Within a learned potential, on slabs that it relaxed and DFT didn't, tetragonal K1 Sb2 Sc2 [I4/mmm] (face: (0 0 1)) is found to have a mean surface energy γ of the equilibrium morphology (slabs relaxed by ML force field, not by DFT) of 0.50 J/m^2, a relative area of the predominant {hkl} family on the equilibrium crystal shape (ECS), from MLIP-optimized slabs without DFT reoptimization of 51 %, a Wulff shape flatness (MLIP-relaxed slabs, no DFT relaxation) of 2.76, an elongation of the Wulff construction from slabs optimized with a machine learning interatomic potential but not with DFT of 1, a Wulff shape sphericity (MLIP-relaxed slabs, no DFT relaxation) of 0.78 and an area fraction of {001} facets in the Wulff shape (MLIP-relaxed slabs, no DFT relaxation) of 36 %.